| Formula | Case | Functional | Remark | Result |
|---|---|---|---|---|
| polar orthorhombic (Pca21) ZrO2 with Ge on 6.25% of the cation sites and uncompensated vacancies on 1.56% of the O sites | stress-free, one quasi-random Zr30Ge2O63 cell, uniform polarization reversal with oxygen crossing the cation planes, through Pbcm | r2SCAN+rVV10 | not checked against measurements | switching barrier 131.0 meV per formula unit; energy of the reversed state relative to the start, with the dopants left in place 4.5 meV per formula unit; spontaneous polarization (half the charge switched along c) 72.4 μC/cm² |
| TiF3 adsorbed on TiN(100) exposing both N and Ti atoms | - | detailed balance with unit sticking on rev-vdW-DF2 | this method missed its lab check on binding energies | log10 of the desorption rate constant in s⁻¹ (200 °C) -9.7; log10 of the desorption rate constant in s⁻¹ (300 °C) -4.9; log10 of the desorption rate constant in s⁻¹ (400 °C) -1.6 |
| the gas-phase ion-pair formation e⁻ + WF5(SMe) → WF5⁻ + SMe⁺ + e⁻ | - | PBE0-D3(BJ)//ωB97X-D3(BJ) | not checked against measurements | thermochemical threshold energy at 0 K 9.21 eV |
| acid dissociation [ZrCl2(OH)2(H2O)2] ⇌ [ZrCl2(OH)3(H2O)]⁻ + H⁺ in water | - | ωB97M-V/SMD//B3LYP-D4 with no outer waters and a literature proton hydration energy | this method missed its lab check; the method's mean absolute error on like measurements is 4.1 log units | pKa at 25 °C 3.2; standard Gibbs energy of reaction at 25 °C 18.4 kJ/mol |
| the aqueous cleavage of the Ge-Ge bond of GeH2(GeH3)-GeH3 (a cluster model of germanium) by H2F3⁻ | 3 further explicit waters, etchant at 1 mol/L, direct path with no adduct | ωB97M-V/SMD//B3LYP-D4 | this method missed its lab check; ωB97M-V's barriers for Ge and SiGe are far above those from measured etch rates | Gibbs energy barrier at 25 °C (largest rise from the reactants or any minimum reached first) 147.8 kJ/mol; log10 of the Eyring rate per bond in s⁻¹ (25 °C, 1 mol/L of etchant) -13.1; log10 of the second-order Eyring rate constant per bond in L mol⁻¹ s⁻¹ (25 °C, dilute limit) -13.1 |
| isolated neutral As–W diatomic system | lowest electronic state found, classical scattering, repulsive part of the potential, W projectile on a stationary As target, lab-frame energy | scalar-relativistic r2SCAN | not checked against measurements | nuclear stopping cross section (at 345 eV) 669 eV Å²; nuclear stopping cross section (at 1036 eV) 1280 eV Å²; nuclear stopping cross section (at 3454 eV) 2410 eV Å²; nuclear stopping cross section (at 10361 eV) 4060 eV Å² |
| Ni adatom on suspended single-layer 1H-MoS2 with a single Nb_Mo substitution | adsorbed state, relaxed | r2SCAN+rVV10 | this method missed its lab check | distance from the sheet's mid-plane 2.61 Å |
| clean Mo(110) | intact adsorbed H2S, at a coverage of 0.89/nm² | r2SCAN on r2SCAN+rVV10 geometries | at best metastable, as a reacted form is lower | work function with the adsorbate 4.04 eV |